Simulation summary

Sn₃Se₂S₄, 2D form by r²SCAN -> CBM depth below vacuum 5.16 eV
Sn₂SiSe₂S₂ (Cm, no. 8) by TASK (remark: doubtful: the cells may differ in a second way, such as a distortion that only some of them made, so their differences needn't come from the stated change) -> electron effective mass 0.58 m_e